{"formula": "Hf3C2N", "sg": "P-3m1, #164", "xc": "DFT-r2SCAN", "mean Bader basin volume (Hf) [Å³]": 11.0, "mean Bader basin volume (C) [Å³]": 13.7, "mean Bader basin volume (N) [Å³]": 12.9}
{"formula": "Cs3Re4O4(PO4)3", "sg": "P-43m", "xc": "DFT-r2SCAN", "mean Bader basin volume (Cs) [Å³]": 36.6, "mean Bader basin volume (Re) [Å³]": 10.9, "mean Bader basin volume (P) [Å³]": 2.8, "mean Bader basin volume (O) [Å³]": 14.8}
{"formula": "In5Ir2Ca", "sg": "Immm, #71", "xc": "DFT-r2SCAN", "mean Bader basin volume (Ca) [Å³]": 16.2, "mean Bader basin volume (Ir) [Å³]": 27.3, "mean Bader basin volume (In) [Å³]": 22.1}
{"formula": "C17H14BrMnN2O4S", "sg": "P-1, #2", "xc": "r²SCAN+rVV10", "mean Bader basin volume (Br) [Å³]": 37.3}
{"formula": "SnPuKCl6", "sg": "P42nm, #102", "xc": "r²SCAN+U", "mean Bader basin volume (K) [Å³]": 21.2, "mean Bader basin volume (Pu) [Å³]": 20.9, "mean Bader basin volume (Sn) [Å³]": 23.1, "mean Bader basin volume (Cl) [Å³]": 36.2}
{"formula": "PuCs2Se3", "sg": "C2/c, #15", "xc": "r²SCAN+rVV10", "mean Bader basin volume (Cs) [Å³]": 41.8, "mean Bader basin volume (Pu) [Å³]": 22.6, "mean Bader basin volume (Se) [Å³]": 44.6}
{"formula": "Cr6YSi6", "sg": "Amm2, #38", "xc": "DFT-r2SCAN", "mean Bader basin volume (Y) [Å³]": 13.6, "mean Bader basin volume (Cr) [Å³]": 11.4, "mean Bader basin volume (Si) [Å³]": 16.9}
{"formula": "AgNi4Mg", "sg": "F-43m, #216", "xc": "DFT-r2SCAN", "mean Bader basin volume (Mg) [Å³]": 5.4, "mean Bader basin volume (Ni) [Å³]": 13.3, "mean Bader basin volume (Ag) [Å³]": 17.6}
{"formula": "GaPd6Fe2", "sg": "Fmmm, #69", "xc": "DFT-r2SCAN", "mean Bader basin volume (Fe) [Å³]": 10.2, "mean Bader basin volume (Pd) [Å³]": 16.3, "mean Bader basin volume (Ga) [Å³]": 11.2}
{"formula": "V6O5F19", "sg": "P1", "xc": "r²SCAN+U+rVV10", "mean Bader basin volume (V) [Å³]": 6.4, "mean Bader basin volume (O) [Å³]": 13.7, "mean Bader basin volume (F) [Å³]": 13.2}
{"formula": "PdCoRe6", "sg": "P-6m2, #187", "xc": "DFT-r2SCAN", "mean Bader basin volume (Re) [Å³]": 14.6, "mean Bader basin volume (Co) [Å³]": 11.0, "mean Bader basin volume (Pd) [Å³]": 14.0}
{"formula": "Sn2Rh", "sg": "Cmce, #64", "xc": "DFT-r2SCAN", "mean Bader basin volume (Rh) [Å³]": 19.6, "mean Bader basin volume (Sn) [Å³]": 20.9}
{"formula": "Cs6I3Br2F", "sg": "C2/m, #12", "xc": "r²SCAN+rVV10", "mean Bader basin volume (Cs) [Å³]": 40.6, "mean Bader basin volume (I) [Å³]": 61.9, "mean Bader basin volume (Br) [Å³]": 47.5, "mean Bader basin volume (F) [Å³]": 21.6}
{"formula": "Zn2Pd9W", "sg": "P4/mmm, #123", "xc": "DFT-r2SCAN", "mean Bader basin volume (W) [Å³]": 13.6, "mean Bader basin volume (Pd) [Å³]": 15.5, "mean Bader basin volume (Zn) [Å³]": 11.5}
{"formula": "Ti2LiN3", "sg": "Immm, #71", "xc": "DFT-r2SCAN", "mean Bader basin volume (Li) [Å³]": 2.8, "mean Bader basin volume (Ti) [Å³]": 7.2, "mean Bader basin volume (N) [Å³]": 12.8}
{"formula": "AlAuTa4C2", "sg": "P-6m2, #187", "xc": "DFT-r2SCAN", "mean Bader basin volume (Ta) [Å³]": 13.9, "mean Bader basin volume (Au) [Å³]": 21.8, "mean Bader basin volume (Al) [Å³]": 17.2, "mean Bader basin volume (C) [Å³]": 10.9}
{"formula": "MgRb2Se2", "sg": "Ibam, #72", "xc": "r²SCAN+rVV10", "mean Bader basin volume (Rb) [Å³]": 30.6, "mean Bader basin volume (Mg) [Å³]": 6.5, "mean Bader basin volume (Se) [Å³]": 48.9}
{"formula": "LaCoGa4", "sg": "Pmma", "xc": "DFT-r2SCAN", "mean Bader basin volume (La) [Å³]": 22.3, "mean Bader basin volume (Co) [Å³]": 14.4, "mean Bader basin volume (Ga) [Å³]": 17.6}
{"formula": "Mo6V", "sg": "R-3m, #166", "xc": "DFT-r2SCAN", "mean Bader basin volume (V) [Å³]": 10.8, "mean Bader basin volume (Mo) [Å³]": 16.0}
{"formula": "NdHF10B2", "sg": "P21/m, #11", "xc": "DFT-r2SCAN", "mean Bader basin volume (Nd) [Å³]": 15.3, "mean Bader basin volume (B) [Å³]": 1.0, "mean Bader basin volume (H) [Å³]": 0.9, "mean Bader basin volume (F) [Å³]": 14.9}
{"formula": "SnIn2CaCl6", "sg": "R3, #146", "xc": "r²SCAN+rVV10", "mean Bader basin volume (Ca) [Å³]": 13.4, "mean Bader basin volume (In) [Å³]": 32.5, "mean Bader basin volume (Sn) [Å³]": 23.2, "mean Bader basin volume (Cl) [Å³]": 32.1}
{"formula": "Hf2TiNiIr2Al3", "sg": "Amm2", "xc": "DFT-r2SCAN", "mean Bader basin volume (Hf) [Å³]": 13.2, "mean Bader basin volume (Ti) [Å³]": 10.1, "mean Bader basin volume (Ni) [Å³]": 24.4, "mean Bader basin volume (Ir) [Å³]": 27.9, "mean Bader basin volume (Al) [Å³]": 8.8}
{"formula": "Zn5Co6Zr", "sg": "Cmmm, #65", "xc": "DFT-r2SCAN", "mean Bader basin volume (Zr) [Å³]": 12.6, "mean Bader basin volume (Co) [Å³]": 13.1, "mean Bader basin volume (Zn) [Å³]": 12.2}
{"formula": "Ho6Ni2Sn", "sg": "Immm", "xc": "DFT-r2SCAN", "mean Bader basin volume (Ho) [Å³]": 22.1, "mean Bader basin volume (Ni) [Å³]": 24.5, "mean Bader basin volume (Sn) [Å³]": 41.0}
{"formula": "C18H32N8O2", "sg": "P-1, #2", "xc": "r²SCAN+rVV10", "mean Bader basin volume (C) [Å³]": 8.6, "mean Bader basin volume (H) [Å³]": 6.1, "mean Bader basin volume (O) [Å³]": 18.4, "mean Bader basin volume (N) [Å³]": 13.1}
{"formula": "Pt3Rh2Ta3", "sg": "Immm, #71", "xc": "DFT-r2SCAN", "mean Bader basin volume (Ta) [Å³]": 13.0, "mean Bader basin volume (Rh) [Å³]": 15.4, "mean Bader basin volume (Pt) [Å³]": 18.3}
{"formula": "Rb4CaMn3F12", "sg": "Im-3m", "xc": "r²SCAN+U", "mean Bader basin volume (Rb) [Å³]": 24.0, "mean Bader basin volume (Ca) [Å³]": 11.0, "mean Bader basin volume (Mn) [Å³]": 9.8, "mean Bader basin volume (F) [Å³]": 15.0}
{"formula": "FrSnSbTe3", "sg": "P21/m", "xc": "r²SCAN+rVV10", "mean Bader basin volume (Fr) [Å³]": 44.4, "mean Bader basin volume (Sn) [Å³]": 27.6, "mean Bader basin volume (Sb) [Å³]": 24.7, "mean Bader basin volume (Te) [Å³]": 46.0}
{"formula": "Ga2MgSe2S2", "sg": "R-3m, #166", "xc": "r²SCAN+rVV10", "mean Bader basin volume (Mg) [Å³]": 5.6, "mean Bader basin volume (Ga) [Å³]": 13.9, "mean Bader basin volume (Se) [Å³]": 32.7, "mean Bader basin volume (S) [Å³]": 29.3}
{"formula": "Am2CeO6", "sg": "P-3m1, #164", "xc": "DFT-r2SCAN", "mean Bader basin volume (Ce) [Å³]": 14.9, "mean Bader basin volume (Am) [Å³]": 15.1, "mean Bader basin volume (O) [Å³]": 12.2}
{"formula": "ScPt3", "sg": "P63/mmc", "xc": "DFT-r2SCAN", "mean Bader basin volume (Sc) [Å³]": 9.2, "mean Bader basin volume (Pt) [Å³]": 18.0}
{"formula": "Ir4RhW", "sg": "Cmmm, #65", "xc": "DFT-r2SCAN", "mean Bader basin volume (W) [Å³]": 11.9, "mean Bader basin volume (Rh) [Å³]": 13.2, "mean Bader basin volume (Ir) [Å³]": 15.2}